With r2SCAN meta-GGA, we obtain for orthorhombic AlNaH3 (No. 44) a hole mass (along a) of 0.39 m_e and a hole mass (along c) of 2.1 m_e.
Calculations on monoclinic YGeF7 (No. 4) with HSE06 hybrid DFT yield a theoretical least direct gap of 8.60 eV and a theoretical band gap with spin-orbit coupling of 8.60 eV.
With r2SCAN meta-GGA, we obtain for hexagonal Pd4YCaGe2 (No. 187) an electrons per atom (filled shells, Ge 4p) of 3.1 and a band centre from the Fermi level (filled shells, Ge 4p) of -3.21 eV.
With r2SCAN meta-GGA, we obtain for tetragonal Sn2CuNiLa (No. 129) a volume of 21 Å³/atom.
With r²SCAN+rVV10 shifted to the HSE06 gap, we obtain for orthorhombic KCsAsP2 (No. 69) a theoretical onset above band gap of 0.33 eV, an onset of direct absorption at 10 per μm of 1.76 eV, a direct absorption at 589 nm of 33 per μm and an efficiency of an ideal solar cell 0.5 μm thick by direct absorption of 23.2 %.
Calculations on orthorhombic NiLa2N3 (No. 71) with r2SCAN meta-GGA yield a reflectance (450 nm) of 27 %, a reflectance (550 nm) of 32 %, a reflectance (633 nm) of 31 % and a reflectance (650 nm) of 31 %.
With r²SCAN+U, we obtain for monoclinic CoZnRb6O5 (No. 8) a distance to the next valence band of its spin of 0.35 eV and a distance to the valence top of the other spin of 0.16 eV.
Calculations on Sr2MgPt4Sn3 (P-4m2) with r2SCAN meta-GGA yield an energy of formation of -0.9 eV/atom.
With r2SCAN meta-GGA, we obtain for FeNi (P4/nmm) a site moments (Fe) of 2.89 μB and a site moments (Ni) of 0.71 μB. Measurements on Fe0.5Ni0.5 (alloy, Fm-3m) find an ordered moment of 2.54 μB (single crystal, for Fe, 300 K, disordered, neutron scattering) and an ordered moment of 0.67 μB (for Ni, neutron diffraction and magnetometry).
With r²SCAN+rVV10, we obtain for monoclinic YKCl4 (No. 13) an energy above hull of 47 meV/atom, a cohesive energy of 4.32 eV/atom and a density of 2.53 g/cm³.
With r²SCAN+rVV10, we obtain for orthorhombic La7SbAs5 (No. 63) a mean Bader charge (La) of 1.51 e, a mean Bader charge (Sb) of -1.77 e and a mean Bader charge (As) of -1.75 e.
With r²SCAN+rVV10, we obtain for triclinic SeAt (No. 2) a nearest neighbours (Se–Se) of 2.37 Å and a nearest neighbours (Se–At) of 2.84 Å.